Within r2SCAN, the Lu-Pt-Au-Ag compound Lu₄PtAuAg₂ (R3̄m) (remark: doubtful: it includes the strain energy of another functional's geometry) is found to have a formation energy of -0.8 eV per atom.

Within TPSS, the hafnium tantalum niobium nitride Hf₂TaNbN₄ (P3m1) (P3m1 atomic arrangement with 10% mixed pairs) (remark: doubtful: it includes the strain energy of another functional's geometry) is found to have a formation energy of -1.4 eV per atom.

Within PBE, NaLaTi₂O₆ (sodium lanthanum titanate) (P4/mmm) is found to have a formation energy of -3.1 eV per atom.

ordered PdIn₁.₂₅Ga₀.₇₅ (P4̄3m) was studied in LDA (remark: doubtful: it includes the strain energy of another functional's geometry), where its formation energy equals -0.4 eV per atom.

Within PBEsol, Ga6 P1 S4 Sb1 (C2/m) is found to have a formation energy of -0.4 eV per atom.

SrCaNi4As4 (C2/m) was studied in PBE (remark: doubtful: it includes the strain energy of another functional's geometry), where its formation energy equals -0.6 eV per atom.

Within MACE-MPA-0 (machine-learned potential), the scandium indium gallium nitride Sc₃InGa₂N₆ (Cm) is found to have a formation energy of -0.9 eV per atom.

Within PET-OMat-S (machine-learned potential), the Fe-Ni compound Fe₇Ni (Cmmm) is found to have a formation energy of 0.0 eV per atom.

Within r2SCAN, the cesium copper sulfide Cs₃CuS (P6₃/mmc) is found to have a formation energy of -0.4 eV per atom.

the sodium copper oxide NaCuO (P4/mmm) was studied in WC, where its formation energy equals -0.9 eV per atom.

Within PBE, the lead niobium tin oxide Pb₂NbSnO₆ (Pmm2) (remark: doubtful: it includes the strain energy of another functional's geometry) is found to have a formation energy of -1.6 eV per atom.

the ruthenium nickel silicide RuNiSi₂ (Pmc2₁) was studied in PET-OMat-S (machine-learned potential), where its formation energy equals -0.5 eV per atom.

Within SevenNet-l3i5 (machine-learned potential), KLiNbCl6 (F-43m) is found to have a formation energy of -1.5 eV per atom.

NbW2ReS8 (P3m1) was studied in PBE+D3(BJ), where its formation energy equals -0.9 eV per atom.

ordered Sn₀.₅Ge₀.₅Te (P4mm) was studied in rev-vdW-DF2, where its formation energy equals 0.0 eV per atom.

Within PBE, the titanium chromium nitride Ti₇CrN₈ (P3̄m1) (remark: doubtful: it includes the strain energy of another functional's geometry) is found to have a formation energy of -1.3 eV per atom.